Compound; Space group; System; Theory; Remark; Substitution energy [eV]
Ba2UCoO6; Fm-3m; S substituting for O, 1 in 24; r²SCAN; doubtful; 1.80
Ti2Ni2Zn3; R-3m; substitutional Mn on the Ni site, 1/8 substitution; r2SCAN+rVV10; -; 1.52
HfCo6Ge4Si2; P312; Pb substituting for Ge (site 1 of 3), 1 in 12; r²SCAN; -; 2.93
HfNb3V2N6; P3m1; Zr substituting for Hf, 1 in 4; r²SCAN; doubtful; -0.01
orthorhombic calcium zirconate; Pnma; substitutional Sr on the Zr site, 1/8 substitution; LDA; doubtful: it includes the strain energy of another functional's geometry; 8.49
In3Al3As4Sb2; P2; Cd substituting for In (next to 2 As and 2 Sb), 1 in 6; r²SCAN; doubtful; 0.71
LaCu6In6; C2/m; substitutional Pb on the In site (site 2 of 3), 1/12 substitution; PET-OMAD-S (machine-learned potential); -; 0.52
PbSe2 (lead diselenide); I4/mcm; substitutional Mg on the Pb site, 1/8 substitution; PET-OMat-S (machine-learned potential); -; -0.72
La2ScPd4Sb3; C222; substitutional Sr on the La site, 1/6 substitution; PBEsol; -; 0.53
KTaN2; I-42d; substitutional C on the N site, 1/16 substitution; BEEF-vdW; doubtful: it includes the strain energy of another functional's geometry; 3.61
Rh2Pd; I4/mmm; substitutional Ni on the Rh site, 1/18 substitution; PET-OMat-S (machine-learned potential); -; 0.10
stannite CZTS; -; substitutional Se on the Cu site, 1/10 substitution; HSE06; doubtful: it includes the strain energy of another functional's geometry; 3.57
Mg2Zn2STe3; Pm; substitutional I on the S site, 1/4 substitution; HSE06; doubtful; 2.33
Nb2CuAl3; R-3m; substitutional Si on the Al site, 1/12 substitution; r2SCAN-L; doubtful: it includes the strain energy of another functional's geometry; 0.28
Cd5ZnTe6; R3; substitutional Cl on the Te site (site 3 of 4), 1/12 substitution; LDA; doubtful: it includes the strain energy of another functional's geometry; 0.22
Pd2In3; P-3m1; substitutional Nb on the Pd site, 1/12 substitution; PET-OMAD-S (machine-learned potential); -; 2.47